Computed values

Task: estimate the GLLB-SC result for ordered W0.5Mo0.5Te0.5Se1.5 [P1, #1] (+2% uniaxial strain along [001]).
Answer: directional harmonic mean hole mass ⟨1/mh*⟩⁻¹ 1.063 m_e

Q: What does PBE give for a freestanding sheet of ordered WS1.5Se0.5 (+1% biaxial strain in its plane)?
A: The directional harmonic mean hole mass ⟨1/mh*⟩⁻¹ is 2.355 m_e, the elastic strain energy is 2.809 meV/atom and the avg. in-plane σ2D (tension > 0) is 1.612 N/m.

Task: estimate the rev-vdW-DF2 result for ordered KTa0.5Nb0.5O3 [P4/mmm, #123] (remark: doubtful).
Answer: directional harmonic mean hole mass ⟨1/mh*⟩⁻¹ 1.552 m_e

Task: estimate the LDA result for BeBrCl [Pbam] (-3% uniaxial strain along [001], other dimensions held).
Answer: directional harmonic mean hole mass ⟨1/mh*⟩⁻¹ 2.344 m_e

Q: What does PW91 give for ordered Hg0.375Zn0.625S [P3m1, #156]?
A: The directional harmonic mean hole mass ⟨1/mh*⟩⁻¹ is 0.318 m_e.

Task: estimate the r2SCAN result for ordered Ba0.5Sr0.5TiO3 [Fm-3m, #225] (+1% uniaxial strain along [110]) (remark: doubtful).
Answer: directional harmonic mean hole mass ⟨1/mh*⟩⁻¹ 1.180 m_e

Task: estimate the PBE result for tetragonal LaOCl [P4/nmm] (remark: doubtful).
Answer: directional harmonic mean hole mass ⟨1/mh*⟩⁻¹ 1.081 m_e

Task: estimate the BLYP result for LiZnPSe4 [I-4].
Answer: directional harmonic mean hole mass ⟨1/mh*⟩⁻¹ 0.745 m_e